DFT results

PBE0@PBE predicts that zincblende GaP (ε_biax = +2.4% in the (001) plane) has a calculated smallest direct gap of 3.059 eV. As measured, unstrained GaP (F-43m) has a smallest direct gap of 2.77 eV (298 K, spectroscopic ellipsometry).

LDA gives Nb3Ni (Pm-3m) an average DOS within approximately ±0.2 eV of the Fermi level of 1.382 states/eV per atom and an average electron speed at the Fermi level of 3.567 10⁵ m/s.

PBE+SOC predicts that rocksalt KBr (#225) has a hole conductivity effective mass (directional harmonic mean) of 1.254 mₑ.

r2SCAN predicts that Ag (#225) (at 4.5 gigapascals) has a ρ(300 K) of 1 μΩ·cm. In the lab, Ag (cubic, Fm-3m) at ambient pressure shows a resistivity of 1.59 μΩ cm (293 K).

PBE predicts that zincblende GaAs (uniaxially strained by -1.5% along [110]) has an E_strained − E_unstrained of 1.891 meV atom⁻¹ and a uniaxial stress (tension positive) of -1.619 GPa.

GFN1-xTB (tight binding) gives ordered Ge0.125Si0.875 (#160) an average volume per atom of 22 Å3/atom.

r2SCAN gives In2AgTi (#156) a crystal density of 7.689 g/cm³, a mean NN distance of 2.943 angstrom, a unit-cell parameter a of 3.124 angstrom, a lattice parameter c of 9.846 angstrom and an In-site bond length averaged over the 12 nearest neighbours of 3.145 angstrom.

PBEsol predicts that ordered LiZn0.75Cd0.25As (#215) has a me* of 0.04 mₑ.

PBEsol gives zincblende InP (at 2 gigapascals) a mean κ_lat (T = 300 K) of 61.84 W/(m K) and an isotropic average of the lattice thermal conductivity tensor at 300 K in the absence of isotopic disorder of 62.56 W/(m K). Experiment gives InP (zincblende, F-43m) at ambient pressure a thermal conductivity of 70 W/(m K) (298 K).

r2SCAN predicts that AlIn2N3 (#164) (remark: doubtful: it includes the strain energy of another functional's geometry) has an E_f of -0.3 eV per atom.

r2SCAN predicts that MoAg (Pmma) has an average volume per atom of 16 Å3/atom.

PBE gives Cd2SSe (P-4m2) a calculated smallest direct gap of 0.683 eV.